Computed values

## ScAl₂B₆ (101̄1) surface in P6/mmm, #191
r2SCAN+rVV10 results
electron work function: 4.27 eV

## Pb₅Bi₃ (211) surface in I4/mcm, #140
r2SCAN+rVV10 results
electron work function: 3.90 eV

## C15 CaAl2 in Fd-3m, (210) surface
r²SCAN results
electron work function: 3.40 eV

## Hf3AlO in Cmcm, (010) surface
r2SCAN+rVV10 results
electron work function: 3.63 eV

## Ca₅Rh₁₄B₁₀ (110) surface in Fmmm, #69
r²SCAN results
electron work function: 4.31 eV

## Gd₃SnN (111) surface in Pm3̄m, #221
r²SCAN results
electron work function: 3.56 eV

## L10 CoPt in P4/mmm, (100) surface
r²SCAN results
electron work function: 4.67 eV

## antiperovskite Nd3InN in Pm-3m, (210) surface
r²SCAN results
electron work function: 2.84 eV

## ThSnTe (001) surface in P4/nmm, #129
r2SCAN+rVV10 results
electron work function: 4.26 eV

## TlMo₃Se₃ (101̄0) surface in P6₃/m, #176
r²SCAN results
electron work function: 3.80 eV

## ZrPt₂Si₂ (102) surface in I4/mmm, #139
r²SCAN results
electron work function: 4.31 eV

## RuNbO4 in Cmmm, (010) surface
r²SCAN results
electron work function: 5.09 eV

## hR24-tungsten triboride (112̄3) surface
r²SCAN results
electron work function: 4.87 eV

## MnBe₂Si (112̄0) surface in R3m, #160
PBEsol results
electron work function: 4.61 eV

## La₂Zn₅Al (100) surface in Cmcm, #63
r2SCAN+rVV10 results
electron work function: 3.66 eV

## LiDy₂Ir₂ (101) surface in Immm, #71
r²SCAN results
electron work function: 2.66 eV